Computed values

| Crystal | Symmetry | Functional | ΔHf [eV atom⁻¹] |
|---|---|---|---|
| ordered ScSi0.5Ge0.5Se3 | R3 | DFT-LDA | -1.03 |